crystal, case, theory, remark, result
amorphous SiO2 with 4.1×10¹⁴ OH/cm², "reaction O-H* + MoO2Cl2 → O-MoO2Cl* + HCl at a full inhibitor layer of butyl(dimethylamino)dimethylsilane (bound by SiMe2(nBu)(NMe2) + H* → SiC6H15* + C2H7N; 2.1 per nm²), simulation cell cross-section 1.45 nm²", HSE06-D3(BJ)//r²SCAN+rVV10, not checked against measurements; one patch of a glass that a learned potential made; the slab has a lower form, transition-state energy (relative to the separated reactants) 0.37 eV; activation barrier (from the adsorbed state) 1.05 eV; reaction energy (from the separated reactants to the adsorbed products) 0.03 eV; reaction energy (from the separated reactants to the separated products) -0.08 eV
amorphous HfO2 with 6.7×10¹⁴ OH/cm², "reaction O-H* + Ru(tmm)(CO)3 → O-Ru(CO)3(tmm·H)* (Ru(tmm)(CO)3 = tricarbonyl(trimethylenemethane)ruthenium) at a full inhibitor layer of (dimethylamino)trimethylsilane (bound by SiMe3(NMe2) + H* → SiC3H9* + C2H7N; 2.5 per nm²), less one molecule per cell,, simulation cell cross-section 1.19 nm²", r²SCAN+rVV10, not checked against measurements; one patch of a glass that a learned potential made, "transition-state energy (relative to the separated reactants) 1.08 eV; activation barrier (from the adsorbed state) 1.86 eV; shift of the transition-state energy by the inhibitor (inhibited less uninhibited surface, each at its best site) 0.78 eV; reaction energy (from the separated reactants to the adsorbed products) -0.27 eV"
clean tungsten (110) surface, "reaction MoCl5 → MoCl4* + Cl* at a full inhibitor layer of pentanenitrile (bound by BuCN → C5H8N* + ½ H2; 2.7 per nm²), less one molecule per cell,, simulation cell cross-section 1.48 nm²", optB88-vdW//r²SCAN+rVV10, "not checked against measurements; from a constrained structure, not a true saddle", "transition-state energy (relative to the separated reactants) -4.53 eV; shift of the transition-state energy by the inhibitor (inhibited less uninhibited surface, each at its best site) 1.47 eV"
clean platinum (111) surface, "reaction MoO2Cl2 → MoO2Cl* + Cl* at a full inhibitor layer of butanethiol (bound by BuSH → C4H9S* + ½ H2; 5.4 per nm²), simulation cell cross-section 1.67 nm²", optB88-vdW//r²SCAN+rVV10, "not checked against measurements; from a constrained structure, not a true saddle; the top may be a constrained point on the way into the layer", "transition-state energy (relative to the separated reactants) 1.05 eV; shift of the transition-state energy by the inhibitor (inhibited less uninhibited surface, each at its best site) 2.16 eV"